compound; system; method; remark; BE(F 1s) relative to E_vac of the surface prior to adsorption (single-line experimental calibration) [eV]
HfO2(001) (monoclinic, hydroxylated, bridging OH at 7.6 nm⁻²); "F atom (in C5HF6O2; bonded to C; one of 6 alike) of reacted hexafluoroacetylacetone (enol) (split into C5HF6O2 (on Hf) and H (on O)), surface coverage 0.95 nm⁻²"; r²SCAN ΔSCF on r²SCAN+rVV10 geometries; "its lab check passed, but had no case like this; other products may be lower"; 693.22